First-principles data

r²SCAN run on PdPb2 (110) (I4/mcm, no. 140), outermost layer a half-occupied layer of Pb, subsurface Pb finished: surface energy = 0.46 J/m²
r²SCAN run on Al2GeO4F2 (100) (Pnma, no. 62), outermost layer a half-occupied layer of O2F4, subsurface 2 Al finished: surface energy = 1.80 J/m²
r²SCAN run on LaCo4B4 (110) (P42/n, no. 86), outermost layer a half-occupied layer of La, subsurface B finished: surface energy = 1.86 J/m²
r²SCAN run on Ba3LaIr2O9 (110) (C2/c, no. 15), outermost layer Ba2O (out of Ba2Ir2O), subsurface O, a half-occupied layer of O, 2 Ir (out of Ba2Ir2O) and 2 O finished: surface energy = 1.17 J/m²
r²SCAN run on PdF2-type magnesium difluoride (100), outermost layer F, subsurface Mg finished: surface energy = 0.98 J/m²
r²SCAN run on Sc6PS5 (131) (C2/m, no. 12), outermost layer Sc6PS5, subsurface Sc6PS5 finished: surface energy = 0.70 J/m²
r²SCAN run on Eu5Pb3 (I4/mcm), (211) surface, ending in Eu over Eu and Eu finished: surface energy = 0.63 J/m²
r²SCAN run on Ba2Cu2O3 (C2/m), (111) surface, ending in O over Cu finished: surface energy = 0.39 J/m²
r²SCAN run on vanadium tetraphosphide (110) (C2/c, no. 15), outermost layer a half-occupied layer of P, subsurface P finished: surface energy = 1.08 J/m²
r²SCAN run on In6SbO12 (0001) (R-3, no. 148), outermost layer 3 O, subsurface 3 O and 3 In finished: surface energy = 0.77 J/m²
r²SCAN run on Zn2HfO4 (100) (C2/m, no. 12), outermost layer Zn, subsurface O finished: surface energy = 0.60 J/m²
r²SCAN run on MoGe2 (Pnma), (100) surface, ending in Ge over Ge and 2 Mo finished: surface energy = 1.92 J/m²